Computed values

Q: What does r2SCAN shifted to the HSE06 gap give for LiScSi2O6 in P21/c?
A: The threshold energy for direct absorption of 1 per micrometer is 7.21 eV, the calculated optical absorption onset relative to Eg is 0.15 eV, the threshold energy for direct absorption of 10 per micrometer is 7.40 eV, the direct contribution to the absorption coefficient at 589 nm is 0.00 per μm and the η_max of an ideal 0.5 μm thick solar cell (direct transitions only) is 0.0 %.

Q: What does r2SCAN shifted to the HSE06 gap with spin–orbit coupling give for NaPbBrF2 in P4mm?
A: The threshold energy for direct absorption of 1 per micrometer is 4.44 eV, the calculated optical absorption onset relative to Eg is 0.47 eV, the threshold energy for direct absorption of 10 per micrometer is 4.76 eV, the direct contribution to the absorption coefficient at 589 nm is 0.00 per μm and the η_max of an ideal 0.5 μm thick solar cell (direct transitions only) is 0.0 %.

Task: estimate the r2SCAN shifted to the HSE06 gap result for NdBO₃ in P1̄ (remark: 4f levels left out).
Answer: threshold energy for direct absorption of 1 per micrometer 7.02 eV, calculated optical absorption onset relative to Eg 0.23 eV, threshold energy for direct absorption of 10 per micrometer 7.52 eV, direct contribution to the absorption coefficient at 589 nm 0.00 per μm and η_max of an ideal 0.5 μm thick solar cell (direct transitions only) 0.0 %

Q: What does r2SCAN+U shifted to the HSE06 gap give for CrP3O9 in Cc?
A: The threshold energy for direct absorption of 1 per micrometer is 5.38 eV, the calculated optical absorption onset relative to Eg is 0.18 eV, the threshold energy for direct absorption of 10 per micrometer is 6.49 eV, the direct contribution to the absorption coefficient at 589 nm is 0.00 per μm and the η_max of an ideal 0.5 μm thick solar cell (direct transitions only) is 0.0 %.

Task: estimate the r2SCAN shifted to the HSE06 gap result for KUVO6 in P21/c.
Answer: threshold energy for direct absorption of 1 per micrometer 3.89 eV, calculated optical absorption onset relative to Eg 0.01 eV, threshold energy for direct absorption of 10 per micrometer 4.22 eV, direct contribution to the absorption coefficient at 589 nm 0.00 per μm and η_max of an ideal 0.5 μm thick solar cell (direct transitions only) 0.1 %

Q: What does r2SCAN shifted to the HSE06 gap give for CuAl₃Se₅ in P1?
A: The threshold energy for direct absorption of 1 per micrometer is 2.96 eV, the calculated optical absorption onset relative to Eg is 0.15 eV, the threshold energy for direct absorption of 10 per micrometer is 3.62 eV, the direct contribution to the absorption coefficient at 589 nm is 0.00 per μm and the η_max of an ideal 0.5 μm thick solar cell (direct transitions only) is 5.2 %.

Q: What does r2SCAN+U shifted to the HSE06 gap give for Zn₂FeSbO₆ in R3?
A: The threshold energy for direct absorption of 1 per micrometer is 3.84 eV, the calculated optical absorption onset relative to Eg is 0.21 eV, the threshold energy for direct absorption of 10 per micrometer is 3.99 eV, the direct contribution to the absorption coefficient at 589 nm is 0.00 per μm and the η_max of an ideal 0.5 μm thick solar cell (direct transitions only) is 0.2 %.

Q: What does r2SCAN+U shifted to the HSE06 gap give for CsScVF₆ in Imma?
A: The threshold energy for direct absorption of 1 per micrometer is 3.18 eV, the calculated optical absorption onset relative to Eg is 0.41 eV, the threshold energy for direct absorption of 10 per micrometer is 3.55 eV, the direct contribution to the absorption coefficient at 589 nm is 0.00 per μm and the η_max of an ideal 0.5 μm thick solar cell (direct transitions only) is 2.9 %.

Q: What does r2SCAN shifted to the HSE06 gap give for YTa₃O₉ in P1?
A: The threshold energy for direct absorption of 1 per micrometer is 4.77 eV, the calculated optical absorption onset relative to Eg is 0.24 eV, the threshold energy for direct absorption of 10 per micrometer is 5.08 eV, the direct contribution to the absorption coefficient at 589 nm is 0.00 per μm and the η_max of an ideal 0.5 μm thick solar cell (direct transitions only) is 0.0 %.

Task: estimate the r2SCAN+rVV10 shifted to the HSE06 gap result for YInSnBr₆ in P312.
Answer: threshold energy for direct absorption of 1 per micrometer 3.57 eV, calculated optical absorption onset relative to Eg 0.12 eV, threshold energy for direct absorption of 10 per micrometer 3.90 eV, direct contribution to the absorption coefficient at 589 nm 0.00 per μm and η_max of an ideal 0.5 μm thick solar cell (direct transitions only) 1.0 %

Q: What does r2SCAN shifted to the HSE06 gap give for YCrNpO₆ in P3̄1c?
A: The threshold energy for direct absorption of 1 per micrometer is 3.10 eV, the calculated optical absorption onset relative to Eg is 0.16 eV, the threshold energy for direct absorption of 10 per micrometer is 3.35 eV, the direct contribution to the absorption coefficient at 589 nm is 0.00 per μm and the η_max of an ideal 0.5 μm thick solar cell (direct transitions only) is 3.4 %.

Task: estimate the r2SCAN+rVV10 shifted to the HSE06 gap result for C₂₀H₃₄N₂NiO₄P₂S₄ in P1̄.
Answer: threshold energy for direct absorption of 1 per micrometer 3.72 eV, calculated optical absorption onset relative to Eg 0.16 eV, threshold energy for direct absorption of 10 per micrometer 4.51 eV, direct contribution to the absorption coefficient at 589 nm 0.00 per μm and η_max of an ideal 0.5 μm thick solar cell (direct transitions only) 0.3 %

Task: estimate the r2SCAN shifted to the HSE06 gap result for HgCd₂O₂Cl₂ in C2/m.
Answer: threshold energy for direct absorption of 1 per micrometer 3.53 eV, calculated optical absorption onset relative to Eg 0.71 eV, threshold energy for direct absorption of 10 per micrometer 4.45 eV, direct contribution to the absorption coefficient at 589 nm 0.00 per μm and η_max of an ideal 0.5 μm thick solar cell (direct transitions only) 1.4 %

Q: What does r2SCAN+U shifted to the HSE06 gap give for MnInZrF₇ in Cmcm?
A: The threshold energy for direct absorption of 1 per micrometer is 5.32 eV, the calculated optical absorption onset relative to Eg is 0.27 eV, the threshold energy for direct absorption of 10 per micrometer is 5.45 eV, the direct contribution to the absorption coefficient at 589 nm is 0.00 per μm and the η_max of an ideal 0.5 μm thick solar cell (direct transitions only) is 0.0 %.

Task: estimate the r2SCAN shifted to the HSE06 gap result for FrCuAlF6 in Imma.
Answer: threshold energy for direct absorption of 1 per micrometer 5.40 eV, calculated optical absorption onset relative to Eg 0.75 eV, threshold energy for direct absorption of 10 per micrometer 6.28 eV, direct contribution to the absorption coefficient at 589 nm 0.00 per μm and η_max of an ideal 0.5 μm thick solar cell (direct transitions only) 0.0 %

Q: What does r2SCAN+U shifted to the HSE06 gap give for Sr₂La₂CoW₂O₁₂ in R3̄m?
A: The threshold energy for direct absorption of 1 per micrometer is 3.44 eV, the calculated optical absorption onset relative to Eg is 0.51 eV, the threshold energy for direct absorption of 10 per micrometer is 3.65 eV, the direct contribution to the absorption coefficient at 589 nm is 0.00 per μm and the η_max of an ideal 0.5 μm thick solar cell (direct transitions only) is 1.4 %.

Task: estimate the r2SCAN shifted to the HSE06 gap result for Dy2HgO4 in C2/m (remark: 4f levels left out).
Answer: threshold energy for direct absorption of 1 per micrometer 3.91 eV, calculated optical absorption onset relative to Eg 0.23 eV, threshold energy for direct absorption of 10 per micrometer 4.52 eV, direct contribution to the absorption coefficient at 589 nm 0.00 per μm and η_max of an ideal 0.5 μm thick solar cell (direct transitions only) 0.1 %

Q: What does r2SCAN+rVV10 shifted to the HSE06 gap give for C₅H₁₀Cl₂O₂ in Cc?
A: The threshold energy for direct absorption of 1 per micrometer is 7.31 eV, the calculated optical absorption onset relative to Eg is 0.15 eV, the threshold energy for direct absorption of 10 per micrometer is 7.79 eV, the direct contribution to the absorption coefficient at 589 nm is 0.00 per μm and the η_max of an ideal 0.5 μm thick solar cell (direct transitions only) is 0.0 %.

Q: What does r2SCAN shifted to the HSE06 gap give for Cs₃SrCu₂(SCN)₇ in I4̄2m?
A: The threshold energy for direct absorption of 1 per micrometer is 4.43 eV, the calculated optical absorption onset relative to Eg is 0.01 eV, the threshold energy for direct absorption of 10 per micrometer is 4.72 eV, the direct contribution to the absorption coefficient at 589 nm is 0.00 per μm and the η_max of an ideal 0.5 μm thick solar cell (direct transitions only) is 0.0 %.

Task: estimate the r2SCAN+rVV10 shifted to the HSE06 gap result for C11H12ClN in P21.
Answer: threshold energy for direct absorption of 1 per micrometer 3.82 eV, calculated optical absorption onset relative to Eg 0.01 eV, threshold energy for direct absorption of 10 per micrometer 3.94 eV, direct contribution to the absorption coefficient at 589 nm 0.00 per μm and η_max of an ideal 0.5 μm thick solar cell (direct transitions only) 0.2 %

Q: What does r2SCAN shifted to the HSE06 gap give for Ca₄Ti₃O₁₀ in Pbca?
A: The threshold energy for direct absorption of 1 per micrometer is 4.14 eV, the calculated optical absorption onset relative to Eg is 0.11 eV, the threshold energy for direct absorption of 10 per micrometer is 4.45 eV, the direct contribution to the absorption coefficient at 589 nm is 0.00 per μm and the η_max of an ideal 0.5 μm thick solar cell (direct transitions only) is 0.0 %.

Q: What does r2SCAN shifted to the HSE06 gap give for RaCa₂In₆O₁₂ in P6̄?
A: The threshold energy for direct absorption of 1 per micrometer is 3.72 eV, the calculated optical absorption onset relative to Eg is 0.20 eV, the threshold energy for direct absorption of 10 per micrometer is 4.54 eV, the direct contribution to the absorption coefficient at 589 nm is 0.00 per μm and the η_max of an ideal 0.5 μm thick solar cell (direct transitions only) is 0.6 %.

Q: What does r2SCAN+rVV10 shifted to the HSE06 gap give for C₂H₈N₂ in P2₁/c?
A: The threshold energy for direct absorption of 1 per micrometer is 6.29 eV, the calculated optical absorption onset relative to Eg is 0.28 eV, the threshold energy for direct absorption of 10 per micrometer is 6.59 eV, the direct contribution to the absorption coefficient at 589 nm is 0.00 per μm and the η_max of an ideal 0.5 μm thick solar cell (direct transitions only) is 0.0 %.

Q: What does r2SCAN+rVV10 shifted to the HSE06 gap give for SnCl₂F₂ in P1̄?
A: The threshold energy for direct absorption of 1 per micrometer is 4.09 eV, the calculated optical absorption onset relative to Eg is 0.08 eV, the threshold energy for direct absorption of 10 per micrometer is 5.50 eV, the direct contribution to the absorption coefficient at 589 nm is 0.00 per μm and the η_max of an ideal 0.5 μm thick solar cell (direct transitions only) is 0.0 %.

Q: What does r2SCAN+U shifted to the HSE06 gap give for BaMgCo₂F₈ in P1̄?
A: The threshold energy for direct absorption of 1 per micrometer is 4.97 eV, the calculated optical absorption onset relative to Eg is 0.11 eV, the threshold energy for direct absorption of 10 per micrometer is 7.71 eV, the direct contribution to the absorption coefficient at 589 nm is 0.00 per μm and the η_max of an ideal 0.5 μm thick solar cell (direct transitions only) is 0.0 %.

Q: What does r2SCAN shifted to the HSE06 gap give for Cs₄BaV₆O₁₈ in R3c?
A: The threshold energy for direct absorption of 1 per micrometer is 4.65 eV, the calculated optical absorption onset relative to Eg is 0.00 eV, the threshold energy for direct absorption of 10 per micrometer is 4.87 eV, the direct contribution to the absorption coefficient at 589 nm is 0.00 per μm and the η_max of an ideal 0.5 μm thick solar cell (direct transitions only) is 0.0 %.

Task: estimate the r2SCAN+rVV10 shifted to the HSE06 gap result for K(NH₃)₂Br in C2/c.
Answer: threshold energy for direct absorption of 1 per micrometer 5.42 eV, calculated optical absorption onset relative to Eg 0.06 eV, threshold energy for direct absorption of 10 per micrometer 6.18 eV, direct contribution to the absorption coefficient at 589 nm 0.00 per μm and η_max of an ideal 0.5 μm thick solar cell (direct transitions only) 0.0 %

Task: estimate the r2SCAN shifted to the HSE06 gap result for bütschliite K₂Ca(CO₃)₂.
Answer: threshold energy for direct absorption of 1 per micrometer 7.89 eV, calculated optical absorption onset relative to Eg 1.54 eV, threshold energy for direct absorption of 10 per micrometer 8.20 eV, direct contribution to the absorption coefficient at 589 nm 0.00 per μm and η_max of an ideal 0.5 μm thick solar cell (direct transitions only) 0.0 %

Q: What does r2SCAN+rVV10 shifted to the HSE06 gap give for RbAuCl₄ in C2/c?
A: The threshold energy for direct absorption of 1 per micrometer is 3.22 eV, the calculated optical absorption onset relative to Eg is 0.05 eV, the threshold energy for direct absorption of 10 per micrometer is 3.31 eV, the direct contribution to the absorption coefficient at 589 nm is 0.00 per μm and the η_max of an ideal 0.5 μm thick solar cell (direct transitions only) is 2.7 %.

Q: What does r2SCAN shifted to the HSE06 gap give for MgHfMoO6 in P42nm?
A: The threshold energy for direct absorption of 1 per micrometer is 3.48 eV, the calculated optical absorption onset relative to Eg is 0.40 eV, the threshold energy for direct absorption of 10 per micrometer is 3.64 eV, the direct contribution to the absorption coefficient at 589 nm is 0.00 per μm and the η_max of an ideal 0.5 μm thick solar cell (direct transitions only) is 1.6 %.

Task: estimate the r2SCAN shifted to the HSE06 gap result for Sr₄HgF₁₀ in I4/m.
Answer: threshold energy for direct absorption of 1 per micrometer 6.40 eV, calculated optical absorption onset relative to Eg 0.68 eV, threshold energy for direct absorption of 10 per micrometer 6.61 eV, direct contribution to the absorption coefficient at 589 nm 0.00 per μm and η_max of an ideal 0.5 μm thick solar cell (direct transitions only) 0.0 %

Task: estimate the r2SCAN+rVV10 shifted to the HSE06 gap result for KLuBeSe₃ in Cmcm.
Answer: threshold energy for direct absorption of 1 per micrometer 3.12 eV, calculated optical absorption onset relative to Eg 0.18 eV, threshold energy for direct absorption of 10 per micrometer 3.84 eV, direct contribution to the absorption coefficient at 589 nm 0.00 per μm and η_max of an ideal 0.5 μm thick solar cell (direct transitions only) 3.1 %